{"compound": "C₁₂H₂₈NiP₂Se₄", "space_group": "P2₁/c", "system": "at a pressure of 3 GPa", "method": "rVV10", "remark": "doubtful", "conduction-band effective mass [m0]": 2.15}
{"compound": "Ir₆CrV", "space_group": "P4/mmm", "method": "PBEsol", "formation enthalpy [eV atom⁻¹]": -0.3}
{"compound": "CdLi₂GeSe₂Te₂", "space_group": "Fmm2", "method": "SevenNet-0 (machine-learned potential)", "Hill shear modulus [GPa]": 8.22, "E_VRH [GPa]": 22.37, "Poisson's ratio from the Hill-averaged bulk and shear moduli": 0.360, "polycrystalline longitudinal sound velocity [km/s]": 2.906, "transverse sound velocity vt of the polycrystalline aggregate [km/s]": 1.359, "Debye temperature ΘD from the average sound velocity [K]": 149.1}
{"compound": "PdFeLa₂Ge₄", "space_group": "Amm2", "system": "ferromagnetically ordered", "method": "r2SCAN", "volume [A^3/atom]": 21}
{"compound": "PtNi3S6", "space_group": "R32", "method": "PBEsol", "volume [A^3/atom]": 15}
{"compound": "La₃MgO", "space_group": "Pmmm", "method": "SevenNet-0 (machine-learned potential)", "formation enthalpy [eV atom⁻¹]": -1.1}
{"compound": "PbTa₂", "space_group": "I4/mmm", "method": "AM05", "volume [A^3/atom]": 19}
{"compound": "corundum-type In2O3", "space_group": "R-3c", "method": "BLYP", "directional harmonic mean hole mass ⟨1/mh*⟩⁻¹ [m0]": 1.706}
{"compound": "triclinic CuWO4", "space_group": "P-1", "method": "r2SCAN", "density of electronic states g(E) within roughly 0.4 eV on either side of the Fermi level [states/eV per atom]": 0.355}
{"compound": "CdCoFe₁₄", "space_group": "Cmmm", "method": "PET-OMat-S (machine-learned potential)", "volume [A^3/atom]": 12}
{"compound": "NiWP", "space_group": "P6̄2m", "system": "uniaxially strained by -3.6% along [0001]", "method": "rSCAN", "density of electronic states g(E) within roughly 0.2 eV on either side of the Fermi level [states/eV per atom]": 0.672}
{"compound": "GaKGeO₄", "space_group": "I4̄", "system": "uniaxially strained by -2% along [110]", "method": "PBEsol", "conduction-band effective mass [m0]": 0.52}
{"compound": "SiSn", "space_group": "I4̄", "method": "PET-OMAD-S (machine-learned potential)", "elastic stiffness constant C44 [GPa]": 35.27, "Poisson's ratio from the Hill-averaged bulk and shear moduli": 0.297, "hardness (Vickers, empirical estimate) [GPa]": 4.125, "polycrystalline longitudinal sound velocity [km/s]": 4.541, "transverse sound velocity vt of the polycrystalline aggregate [km/s]": 2.439, "Debye temperature ΘD from the average sound velocity [K]": 271.8}
{"compound": "NiSc₅Mg₄", "space_group": "P4/mmm", "system": "uniaxially strained by -1% along [001]", "method": "PBEsol", "volume [A^3/atom]": 21}
{"compound": "L12 TiPd3", "space_group": "Pm-3m", "system": "+2.4% biaxial strain in the (111) plane", "method": "SevenNet-l3i5 (machine-learned potential)", "remark": "without LO-TO splitting", "highest optical phonon frequency at Γ [cm-1]": 213}
{"compound": "PbSnAlNaO₆", "space_group": "R3", "method": "r2SCAN", "formation enthalpy [eV atom⁻¹]": -2.0}